Computed values

We ran r²SCAN+rVV10 on Mg3BiN (space group No. 194) (temperature: 300) and found that its lattice thermal conductivity in its best direction at 300 K by the Boltzmann equation in r2SCAN is 4.02 W/(m K), its mean lattice thermal conductivity with one isotope of each element at 300 K by the Boltzmann equation in r2SCAN is 3.93 W/(m K), its share of the heat-carrying phonons' scattering that is by four-phonon collisions at 300 K by the Boltzmann equation in r2SCAN is 5.2 %, its free path beyond which half of the heat is carried at 300 K by the Boltzmann equation in r2SCAN is 48.3 nm, its lattice thermal conductivity along a at 300 K by the Boltzmann equation in r2SCAN is 3.78 W/(m K) and its lattice thermal conductivity along b at 300 K by the Boltzmann equation in r2SCAN is 3.78 W/(m K). We ran DFT-r2SCAN on Be2AlF7 (space group No. 148) (temperature: 300, grain: 20) and found that its lattice thermal conductivity in its best direction at 300 K by the Boltzmann equation in r2SCAN is 6.19 W/(m K), its mean lattice thermal conductivity with one isotope of each element at 300 K by the Boltzmann equation in r2SCAN is 5.51 W/(m K), its share of the heat-carrying phonons' scattering that is by four-phonon collisions at 300 K by the Boltzmann equation in r2SCAN is 15.4 %, its free path beyond which half of the heat is carried at 300 K by the Boltzmann equation in r2SCAN is 5.3 nm, its lattice thermal conductivity along a at 300 K by the Boltzmann equation in r2SCAN is 6.19 W/(m K) and its lattice thermal conductivity along b at 300 K by the Boltzmann equation in r2SCAN is 6.19 W/(m K). We ran DFT-r2SCAN on LuCu2ScS4 (space group P3m1) (temperature: 300) and found that its lattice thermal conductivity in its best direction at 300 K by the Boltzmann equation in r2SCAN is 4.97 W/(m K), its mean lattice thermal conductivity with one isotope of each element at 300 K by the Boltzmann equation in r2SCAN is 4.29 W/(m K), its share of the heat-carrying phonons' scattering that is by four-phonon collisions at 300 K by the Boltzmann equation in r2SCAN is 11.8 %, its free path beyond which half of the heat is carried at 300 K by the Boltzmann equation in r2SCAN is 72.9 nm, its lattice thermal conductivity along a at 300 K by the Boltzmann equation in r2SCAN is 4.97 W/(m K) and its lattice thermal conductivity along b at 300 K by the Boltzmann equation in r2SCAN is 4.97 W/(m K). We ran DFT-r2SCAN on Ba6Cu3Sn3SbTe16 (space group No. 161) (temperature: 300) and found that its lattice thermal conductivity in its best direction at 300 K by the Boltzmann equation in r2SCAN is 0.49 W/(m K), its mean lattice thermal conductivity with one isotope of each element at 300 K by the Boltzmann equation in r2SCAN is 0.44 W/(m K), its share of the heat-carrying phonons' scattering that is by four-phonon collisions at 300 K by the Boltzmann equation in r2SCAN is 8.2 %, its free path beyond which half of the heat is carried at 300 K by the Boltzmann equation in r2SCAN is 35.8 nm, its lattice thermal conductivity along a at 300 K by the Boltzmann equation in r2SCAN is 0.41 W/(m K) and its lattice thermal conductivity along b at 300 K by the Boltzmann equation in r2SCAN is 0.41 W/(m K). When Cs4TlInSb4 (space group Pnma) (temperature: 300) is calculated with r²SCAN+rVV10, the lattice thermal conductivity in its best direction at 300 K by the Boltzmann equation in r2SCAN is 0.30 W/(m K), the mean lattice thermal conductivity with one isotope of each element at 300 K by the Boltzmann equation in r2SCAN is 0.27 W/(m K), the share of the heat-carrying phonons' scattering that is by four-phonon collisions at 300 K by the Boltzmann equation in r2SCAN is 12.4 %, the free path beyond which half of the heat is carried at 300 K by the Boltzmann equation in r2SCAN is 12.3 nm, the lattice thermal conductivity along a at 300 K by the Boltzmann equation in r2SCAN is 0.29 W/(m K) and the lattice thermal conductivity along b at 300 K by the Boltzmann equation in r2SCAN is 0.30 W/(m K). We ran DFT-r2SCAN on LuVRh2SbAs (space group No. 115) (temperature: 300) and found that its lattice thermal conductivity in its best direction at 300 K by the Boltzmann equation in r2SCAN is 9.57 W/(m K), its mean lattice thermal conductivity with one isotope of each element at 300 K by the Boltzmann equation in r2SCAN is 9.17 W/(m K), its share of the heat-carrying phonons' scattering that is by four-phonon collisions at 300 K by the Boltzmann equation in r2SCAN is 3.5 %, its free path beyond which half of the heat is carried at 300 K by the Boltzmann equation in r2SCAN is 49.5 nm, its lattice thermal conductivity along a at 300 K by the Boltzmann equation in r2SCAN is 9.57 W/(m K) and its lattice thermal conductivity along b at 300 K by the Boltzmann equation in r2SCAN is 9.57 W/(m K). We ran r²SCAN+rVV10 on stannite copper cadmium tin sulfide (space group No. 121) (temperature: 300) and found that its lattice thermal conductivity in its best direction at 300 K by the Boltzmann equation in r2SCAN is 7.14 W/(m K), its mean lattice thermal conductivity with one isotope of each element at 300 K by the Boltzmann equation in r2SCAN is 6.71 W/(m K), its share of the heat-carrying phonons' scattering that is by four-phonon collisions in r2SCAN with dispersion forces at 300 K is 26 %, its free path beyond which half of the heat is carried at 300 K by the Boltzmann equation in r2SCAN is 124.1 nm, its lattice thermal conductivity along a at 300 K by the Boltzmann equation in r2SCAN is 7.14 W/(m K) and its lattice thermal conductivity along b at 300 K by the Boltzmann equation in r2SCAN is 7.14 W/(m K). We ran DFT-r2SCAN on ordered Sr0.5Ca0.5O (space group No. 123) and found that its lattice thermal conductivity in its best direction at 300 K by the Boltzmann equation in r2SCAN is 7.06 W/(m K). When ZnAlP2N5 (space group Cm) (temperature: 300, grain: 20) is calculated with DFT-r2SCAN, the lattice thermal conductivity in its best direction at 300 K by the Boltzmann equation in r2SCAN is 48.42 W/(m K), the mean lattice thermal conductivity with one isotope of each element at 300 K by the Boltzmann equation in r2SCAN is 26.85 W/(m K), the share of the heat-carrying phonons' scattering that is by four-phonon collisions at 300 K by the Boltzmann equation in r2SCAN is 8.9 %, the free path beyond which half of the heat is carried at 300 K by the Boltzmann equation in r2SCAN is 47.6 nm, the lattice thermal conductivity along a at 300 K by the Boltzmann equation in r2SCAN is 15.39 W/(m K) and the lattice thermal conductivity along b at 300 K by the Boltzmann equation in r2SCAN is 48.42 W/(m K). When Li3Nb3MoRu4Ge4 (space group No. 8) (temperature: 300) is calculated with DFT-r2SCAN, the lattice thermal conductivity in its best direction at 300 K by the Boltzmann equation in r2SCAN is 18.81 W/(m K), the mean lattice thermal conductivity with one isotope of each element at 300 K by the Boltzmann equation in r2SCAN is 19.49 W/(m K), the share of the heat-carrying phonons' scattering that is by four-phonon collisions at 300 K by the Boltzmann equation in r2SCAN is 3.8 %, the free path beyond which half of the heat is carried at 300 K by the Boltzmann equation in r2SCAN is 55.0 nm, the lattice thermal conductivity along a at 300 K by the Boltzmann equation in r2SCAN is 17.52 W/(m K) and the lattice thermal conductivity along b at 300 K by the Boltzmann equation in r2SCAN is 18.81 W/(m K). When BaZn2O3 (space group No. 71) is calculated with DFT-r2SCAN, the lattice thermal conductivity in its best direction at 300 K by the Boltzmann equation in r2SCAN is 4.32 W/(m K). When nordenskiöldine (CaSn(BO3)2) (temperature: 300) is calculated with DFT-r2SCAN, the lattice thermal conductivity in its best direction at 300 K by the Boltzmann equation in r2SCAN is 13.04 W/(m K), the mean lattice thermal conductivity with one isotope of each element at 300 K by the Boltzmann equation in r2SCAN is 11.47 W/(m K), the share of the heat-carrying phonons' scattering that is by four-phonon collisions at 300 K by the Boltzmann equation in r2SCAN is 4.3 %, the free path beyond which half of the heat is carried at 300 K by the Boltzmann equation in r2SCAN is 52.9 nm, the lattice thermal conductivity along a at 300 K by the Boltzmann equation in r2SCAN is 13.04 W/(m K) and the lattice thermal conductivity along b at 300 K by the Boltzmann equation in r2SCAN is 13.04 W/(m K). We ran DFT-r2SCAN on ZnBeS2 (space group P-4m2) (temperature: 300) and found that its lattice thermal conductivity in its best direction at 300 K by the Boltzmann equation in r2SCAN is 31.05 W/(m K), its mean lattice thermal conductivity with one isotope of each element at 300 K by the Boltzmann equation in r2SCAN is 30.27 W/(m K), its share of the heat-carrying phonons' scattering that is by four-phonon collisions at 300 K by the Boltzmann equation in r2SCAN is 7.1 %, its free path beyond which half of the heat is carried at 300 K by the Boltzmann equation in r2SCAN is 139.4 nm, its lattice thermal conductivity along a at 300 K by the Boltzmann equation in r2SCAN is 31.05 W/(m K) and its lattice thermal conductivity along b at 300 K by the Boltzmann equation in r2SCAN is 31.05 W/(m K). We ran DFT-r2SCAN on In3S2 (space group No. 12) (temperature: 300) and found that its lattice thermal conductivity in its best direction at 300 K by the Boltzmann equation in r2SCAN is 0.78 W/(m K), its mean lattice thermal conductivity with one isotope of each element at 300 K by the Boltzmann equation in r2SCAN is 0.58 W/(m K), its share of the heat-carrying phonons' scattering that is by four-phonon collisions at 300 K by the Boltzmann equation in r2SCAN is 20.5 %, its free path beyond which half of the heat is carried at 300 K by the Boltzmann equation in r2SCAN is 6.6 nm, its lattice thermal conductivity along a at 300 K by the Boltzmann equation in r2SCAN is 0.57 W/(m K) and its lattice thermal conductivity along b at 300 K by the Boltzmann equation in r2SCAN is 0.78 W/(m K). When MgZn3O4 (space group P-43m) (temperature: 300, grain: 20) is calculated with DFT-r2SCAN, the lattice thermal conductivity in its best direction at 300 K by the Boltzmann equation in r2SCAN is 34.48 W/(m K), the mean lattice thermal conductivity with one isotope of each element at 300 K by the Boltzmann equation in r2SCAN is 37.33 W/(m K), the share of the heat-carrying phonons' scattering that is by four-phonon collisions at 300 K by the Boltzmann equation in r2SCAN is 8.9 %, the free path beyond which half of the heat is carried at 300 K by the Boltzmann equation in r2SCAN is 153.0 nm, the lattice thermal conductivity along a at 300 K by the Boltzmann equation in r2SCAN is 34.48 W/(m K) and the lattice thermal conductivity along b at 300 K by the Boltzmann equation in r2SCAN is 34.48 W/(m K). We ran r²SCAN+rVV10 on TmCuZnS3 (space group No. 2) and found that its lattice thermal conductivity in its best direction at 300 K by the Boltzmann equation in r2SCAN is 1.65 W/(m K). We ran DFT-r2SCAN on AlN (space group F-43m) (temperature: 300, grain: 20) and found that its lattice thermal conductivity in its best direction at 300 K by the Boltzmann equation in r2SCAN is 312.83 W/(m K), its mean lattice thermal conductivity with one isotope of each element at 300 K by the Boltzmann equation in r2SCAN is 313.18 W/(m K), its share of the heat-carrying phonons' scattering that is by four-phonon collisions at 300 K by the Boltzmann equation in r2SCAN is 2.0 %, its free path beyond which half of the heat is carried at 300 K by the Boltzmann equation in r2SCAN is 170.2 nm, its lattice thermal conductivity along a at 300 K by the Boltzmann equation in r2SCAN is 312.83 W/(m K) and its lattice thermal conductivity along b at 300 K by the Boltzmann equation in r2SCAN is 312.83 W/(m K). As measured, AlN (P63mc) has a thermal conductivity of 170 W/(m K) (packaging material). When BaPb3Dy2Ta2O12 (space group No. 4) (temperature: 300) is calculated with DFT-r2SCAN, the lattice thermal conductivity in its best direction at 300 K by the Boltzmann equation in r2SCAN is 1.19 W/(m K), the mean lattice thermal conductivity with one isotope of each element at 300 K by the Boltzmann equation in r2SCAN is 1.08 W/(m K), the share of the heat-carrying phonons' scattering that is by four-phonon collisions at 300 K by the Boltzmann equation in r2SCAN is 16.2 %, the free path beyond which half of the heat is carried at 300 K by the Boltzmann equation in r2SCAN is 13.9 nm, the lattice thermal conductivity along a at 300 K by the Boltzmann equation in r2SCAN is 1.12 W/(m K) and the lattice thermal conductivity along b at 300 K by the Boltzmann equation in r2SCAN is 0.98 W/(m K). We ran DFT-r2SCAN on AuScO2 (space group R-3m) (temperature: 300) and found that its lattice thermal conductivity in its best direction at 300 K by the Boltzmann equation in r2SCAN is 21.97 W/(m K), its mean lattice thermal conductivity with one isotope of each element at 300 K by the Boltzmann equation in r2SCAN is 17.68 W/(m K), its share of the heat-carrying phonons' scattering that is by four-phonon collisions at 300 K by the Boltzmann equation in r2SCAN is 13.5 %, its free path beyond which half of the heat is carried at 300 K by the Boltzmann equation in r2SCAN is 43.3 nm, its lattice thermal conductivity along a at 300 K by the Boltzmann equation in r2SCAN is 15.53 W/(m K) and its lattice thermal conductivity along b at 300 K by the Boltzmann equation in r2SCAN is 15.53 W/(m K). We ran DFT-r2SCAN on MgCd2ZnAs4 (space group P21) (temperature: 300) and found that its lattice thermal conductivity in its best direction at 300 K by the Boltzmann equation in r2SCAN is 1.75 W/(m K), its mean lattice thermal conductivity with one isotope of each element at 300 K by the Boltzmann equation in r2SCAN is 1.53 W/(m K), its share of the heat-carrying phonons' scattering that is by four-phonon collisions at 300 K by the Boltzmann equation in r2SCAN is 9.6 %, its free path beyond which half of the heat is carried at 300 K by the Boltzmann equation in r2SCAN is 75.2 nm, its lattice thermal conductivity along a at 300 K by the Boltzmann equation in r2SCAN is 1.34 W/(m K) and its lattice thermal conductivity along b at 300 K by the Boltzmann equation in r2SCAN is 1.52 W/(m K). When AcHO (space group No. 62) is calculated with DFT-r2SCAN, the lattice thermal conductivity in its best direction at 300 K by the Boltzmann equation in r2SCAN is 9.95 W/(m K). When Zn2Pt2SnO8 (space group No. 96) is calculated with DFT-r2SCAN, the lattice thermal conductivity in its best direction at 300 K by the Boltzmann equation in r2SCAN is 12.35 W/(m K). We ran DFT-r2SCAN on CePd6O8 (space group No. 225) (temperature: 300) and found that its lattice thermal conductivity in its best direction at 300 K by the Boltzmann equation in r2SCAN is 34.15 W/(m K), its mean lattice thermal conductivity with one isotope of each element at 300 K by the Boltzmann equation in r2SCAN is 38.51 W/(m K), its share of the heat-carrying phonons' scattering that is by four-phonon collisions at 300 K by the Boltzmann equation in r2SCAN is 5.6 %, its free path beyond which half of the heat is carried at 300 K by the Boltzmann equation in r2SCAN is 185.3 nm, its lattice thermal conductivity along a at 300 K by the Boltzmann equation in r2SCAN is 34.15 W/(m K) and its lattice thermal conductivity along b at 300 K by the Boltzmann equation in r2SCAN is 34.15 W/(m K). We ran r²SCAN+rVV10 on Sr3SnI2 (space group C2/c) and found that its lattice thermal conductivity in its best direction at 300 K by the Boltzmann equation in r2SCAN is 1.10 W/(m K). When Os2TaAl (space group Fm-3m) (temperature: 300) is calculated with DFT-r2SCAN (remark: without scattering by electrons), the lattice thermal conductivity in its best direction at 300 K by the Boltzmann equation in r2SCAN is 42.81 W/(m K), the mean lattice thermal conductivity with one isotope of each element at 300 K by the Boltzmann equation in r2SCAN is 43.95 W/(m K), the lattice thermal conductivity along a at 300 K by the Boltzmann equation in r2SCAN is 42.81 W/(m K), the lattice thermal conductivity along b at 300 K by the Boltzmann equation in r2SCAN is 42.81 W/(m K) and the lattice thermal conductivity along c at 300 K by the Boltzmann equation in r2SCAN is 42.81 W/(m K). We ran DFT-r2SCAN on GeSi8As7 (space group No. 10) (temperature: 300) and found that its lattice thermal conductivity in its best direction at 300 K by the Boltzmann equation in r2SCAN is 49.12 W/(m K), its mean lattice thermal conductivity with one isotope of each element at 300 K by the Boltzmann equation in r2SCAN is 24.09 W/(m K), its share of the heat-carrying phonons' scattering that is by four-phonon collisions at 300 K by the Boltzmann equation in r2SCAN is 6.2 %, its free path beyond which half of the heat is carried at 300 K by the Boltzmann equation in r2SCAN is 218.3 nm, its lattice thermal conductivity along a at 300 K by the Boltzmann equation in r2SCAN is 18.26 W/(m K) and its lattice thermal conductivity along b at 300 K by the Boltzmann equation in r2SCAN is 49.12 W/(m K). When Al2TeS4 (space group No. 87) (temperature: 300) is calculated with r²SCAN+rVV10, the lattice thermal conductivity in its best direction at 300 K by the Boltzmann equation in r2SCAN is 9.57 W/(m K), the mean lattice thermal conductivity with one isotope of each element at 300 K by the Boltzmann equation in r2SCAN is 7.64 W/(m K), the share of the heat-carrying phonons' scattering that is by four-phonon collisions at 300 K by the Boltzmann equation in r2SCAN is 6.4 %, the free path beyond which half of the heat is carried at 300 K by the Boltzmann equation in r2SCAN is 70.7 nm, the lattice thermal conductivity along a at 300 K by the Boltzmann equation in r2SCAN is 6.44 W/(m K) and the lattice thermal conductivity along b at 300 K by the Boltzmann equation in r2SCAN is 6.44 W/(m K). When zircon lutetium orthovanadate (temperature: 300) is calculated with DFT-r2SCAN, the lattice thermal conductivity in its best direction at 300 K by the Boltzmann equation in r2SCAN is 7.48 W/(m K), the mean lattice thermal conductivity with one isotope of each element at 300 K by the Boltzmann equation in r2SCAN is 6.82 W/(m K), the share of the heat-carrying phonons' scattering that is by four-phonon collisions at 300 K by the Boltzmann equation in r2SCAN is 6.9 %, the free path beyond which half of the heat is carried at 300 K by the Boltzmann equation in r2SCAN is 27.5 nm, the lattice thermal conductivity along a at 300 K by the Boltzmann equation in r2SCAN is 6.48 W/(m K) and the lattice thermal conductivity along b at 300 K by the Boltzmann equation in r2SCAN is 6.48 W/(m K). As measured, it has a thermal conductivity of 7.5 W/(m K) (single crystal, along a, undoped, approximate literature average). We ran r²SCAN+rVV10 on K2NaAl3Sn15 (space group No. 1) (temperature: 300) and found that its lattice thermal conductivity in its best direction at 300 K by the Boltzmann equation in r2SCAN is 0.68 W/(m K), its mean lattice thermal conductivity with one isotope of each element at 300 K by the Boltzmann equation in r2SCAN is 0.58 W/(m K), its share of the heat-carrying phonons' scattering that is by four-phonon collisions at 300 K by the Boltzmann equation in r2SCAN is 30.4 %, its free path beyond which half of the heat is carried at 300 K by the Boltzmann equation in r2SCAN is 15.4 nm, its lattice thermal conductivity along a at 300 K by the Boltzmann equation in r2SCAN is 0.55 W/(m K) and its lattice thermal conductivity along b at 300 K by the Boltzmann equation in r2SCAN is 0.61 W/(m K). We ran r²SCAN+rVV10 on Mg2As2Te2Se3 (space group No. 164) (temperature: 300) and found that its lattice thermal conductivity in its best direction at 300 K by the Boltzmann equation in r2SCAN is 1.98 W/(m K), its mean lattice thermal conductivity with one isotope of each element at 300 K by the Boltzmann equation in r2SCAN is 1.53 W/(m K), its share of the heat-carrying phonons' scattering that is by four-phonon collisions at 300 K by the Boltzmann equation in r2SCAN is 9.7 % and its free path beyond which half of the heat is carried at 300 K by the Boltzmann equation in r2SCAN is 11.3 nm. We ran DFT-r2SCAN on zinc blende ZnO (temperature: 300, grain: 20) and found that its lattice thermal conductivity in its best direction at 300 K by the Boltzmann equation in r2SCAN is 52.98 W/(m K), its mean lattice thermal conductivity with one isotope of each element at 300 K by the Boltzmann equation in r2SCAN is 59.53 W/(m K), its share of the heat-carrying phonons' scattering that is by four-phonon collisions at 300 K by the Boltzmann equation in r2SCAN is 13.8 %, its free path beyond which half of the heat is carried at 300 K by the Boltzmann equation in r2SCAN is 122.3 nm, its lattice thermal conductivity along a at 300 K by the Boltzmann equation in r2SCAN is 52.98 W/(m K) and its lattice thermal conductivity along b at 300 K by the Boltzmann equation in r2SCAN is 52.98 W/(m K). In the lab, ZnO (wurtzite, P63mc) shows a thermal conductivity of 60 W/(m K) (in the basal plane). We ran r²SCAN+rVV10 on OsBeSi (space group No. 107) (temperature: 300) and found that its lattice thermal conductivity in its best direction at 300 K by the Boltzmann equation in r2SCAN is 31.64 W/(m K), its mean lattice thermal conductivity with one isotope of each element at 300 K by the Boltzmann equation in r2SCAN is 32.59 W/(m K), its share of the heat-carrying phonons' scattering that is by four-phonon collisions at 300 K by the Boltzmann equation in r2SCAN is 2.0 %, its free path beyond which half of the heat is carried at 300 K by the Boltzmann equation in r2SCAN is 80.3 nm, its lattice thermal conductivity along a at 300 K by the Boltzmann equation in r2SCAN is 31.64 W/(m K) and its lattice thermal conductivity along b at 300 K by the Boltzmann equation in r2SCAN is 31.64 W/(m K).